First-principles data

RPBE//r2SCAN+rVV10 predicts that initially bare Ru(0001), after adsorbing 1.3 F per nm² (0.76 nm² cell) (remark: r2SCAN+rVV10 missed its lab check on level shifts) has a WF of 4.97 eV and a change in work function from the unmodified surface of 0.17 eV. r2SCAN meta-GGA predicts that an In atom (bonded to 6 O; 3.48 Å from the defect) at an O vacancy (charge +2; the missing O was bonded to 1 In, 1 Ga and 1 Zn; nearest metals Ga at 2.1 Å, In at 2.5 Å, Zn at 2.5 Å, In at 3.3 Å and Ga at 3.4 Å) in amorphous InGaZnO4 of low density (4.75 g/cm³) (remark: such values missed their lab check, which had only other elements; a learned potential made the glass) has a ¹¹⁵In quadrupole coupling C_Q (eQV_zz/h) of -141 MHz and an asymmetry ηQ of the quadrupole coupling tensor of 0.34. PBEsol ΔSCF on r2SCAN+rVV10 geometries gives a Br atom (bonded to Hf of the surface) of reacted HBr (split into Br (on Hf) and H (on O)) on clean monoclinic HfO2(-111) surface (adsorbed at an areal density of 0.76/nm²) (remark: its lab check passed, but had no case like this; other products may be lower) a Br 3d5/2 binding energy (referenced to the vacuum level of the adsorbate-free surface, calibrated to one measured line) of 73.78 eV. rev-vdW-DF2 predicts that the band of the twist of SiH2 bonded to Ge and Si (mixed with the rock of SiH3 bonded to Si; one mode per cell) at the reacting site after the step Si2H6(g) → Si2H5* + H* (at neighbouring atoms of two dimers in one row (bare Si and bare Ge)) on clean Si(001)-(2×1) surface (cell area 2.4 nm²) (remark: the product may have lower forms) has a ν̃_harm of 643 cm^-1. rev-vdW-DF2//r2SCAN+rVV10 gives the reaction O-InMe2* + O3 → O-InMe(CH2-OOOH)* (oxidant's insertion; following O-H* + InMe3 → O-InMe2* + CH4; the grafted In is bonded to one O and one OH of the surface) on low-cristobalite SiO2(101) with 4.9 single silanol groups per square nanometre (1.63 nm² surface cell) (remark: not checked against measurements; an electron probably moves on adsorption; the surface has already gained unpaired spins) a ΔE_ads before reaction (negative if bound) of -0.32 eV. r2SCAN+rVV10//rev-vdW-DF2 gives the reaction H2O* + I* → HI* + OH* on the Mo(111) surface (remark: the same calculation in rev-vdW-DF2 missed its lab check) an activation energy relative to the separately adsorbed reactants of 1.68 eV. HISS predicts that interstitial H in amorphous In-Ga-Zn oxide (In:Ga:Zn = 2:1:1) (remark: a learned potential made the glass; not checked against measurements; leaves out levels buried in the valence band; some of its traps are shallow in r2SCAN, and may ionise in a larger cell) has a standard deviation over sites of the filled Kohn-Sham defect level (charge -1, as a hydroxyl beside two trapped electrons) of 0.53 eV. ωB97M-V//r2SCAN+rVV10 predicts that the reaction N-BCl2* + NH3 + NH3 → N-BCl(NH2)* + NH3·HCl (co-reactant's ligand exchange; following N-H* + BCl3 → N-BCl2* + HCl; the grafted B is bonded to one NH of the surface) on β-Si3N4(0001) substrate with reactive-site densities of 6.0 NH2/nm² and 6.0 NH/nm² (1.50 nm² surface cell) (remark: not checked against measurements) has a coadsorption energy of the two molecules prior to reaction (negative when bound) of -1.34 eV and an E_rxn with the gaseous product still adsorbed, relative to the separated reactants of -1.40 eV. CCSD(T)//ωB97X-D3(BJ) predicts that the gas-phase dissociation CF3CH2I → CF3 + CH2I (parent molecule: 1,1,1-trifluoro-2-iodoethane) (remark: not checked against measurements) has a bond dissociation energy D_0 of 4.12 eV. r2SCAN meta-GGA gives Ni substituting for Al at the Σ9 (221)[1-10] symmetric tilt grain boundary in CsCl-type NiAl (substituting on the most compressed Al site, one antisite atom per 0.74 nm²) (remark: not checked against measurements) a bulk-to-segregation-site energy difference for the solute, substitutional in bulk NiAl as reference (negative = exothermic segregation) of 0.08 eV. HSE06 hybrid DFT gives interstitial H (H_i) diffusion in A-lanthanum oxide (path: the lowest for long-range travel within one plane, charge +1) (remark: not checked against measurements) an activation barrier for hopping of 0.48 eV. r2SCAN-D4/SMD//B3LYP-D4 predicts that the reaction CH3C(O)OOH + Ge(OH)(GeH3)3 → CH3COOH + Ge(OH)(GeH3)2(OGeH3) in aqueous solution (1 M undissociated species in pure water, implicit solvent only) (remark: checked against only a few measurements) has a ΔG of reaction (25 °C) of -351.0 kJ mol⁻¹.